r2SCAN+rVV10 predicts that P6/mmm TaB2(10-11) on Pm-3m NdCd(110) has a work of interfacial separation of 2.54 J/m², a minimum distance across the interface d_min of 2.48 angstrom and a contact potential difference of 1.06 eV. r2SCAN+rVV10 predicts that Fm-3m Pt(111) on R-3 BaSnF6(11-20) (remark: this method failed a lab check: work of separation) has a work of interfacial separation of 0.44 J/m². r2SCAN+rVV10 predicts that Pnma Ru2Si(001) on P4/nmm SrTiN2(001) (remark: this method failed a lab check: work of separation) has a work of interfacial separation of 2.04 J/m². r2SCAN+rVV10 gives I-42d ZnSiAs2(101) on I-42d CuAlSe2(101), fit 2 a work of separation (WoS) of 0.79 J/m², a closest atomic contact across the interface of 2.40 angstrom and an interface dipole of 0.17 eV. r2SCAN+rVV10 predicts that Os(0001) on TiC(001) (rock salt structure) has a work of separation (WoS) of 3.69 J/m², an interfacial work of adhesion (bounded above by 2γ of the metal) of 3.69 J/m², a Young's contact angle of 89 degrees and an equilibrium interface separation deq of 1.53 angstrom. r2SCAN+rVV10 predicts that TlInTe2(211) on top of BaAu2O4(101) has a work of interfacial separation of 1.52 J/m², a minimum distance across the interface d_min of 2.02 angstrom and an interface dipole of 0.52 eV. r2SCAN+rVV10 gives RuAl(100) on top of Ta4N5(001) a work of interfacial separation of 5.55 J/m², a minimum distance across the interface d_min of 2.08 angstrom and a contact potential difference of 1.56 eV. r2SCAN+rVV10 gives Ba3SnO(111) on top of hexagonal MoTe2(0001) (remark: this method failed a lab check: work of separation) a work of interfacial separation of 0.82 J/m².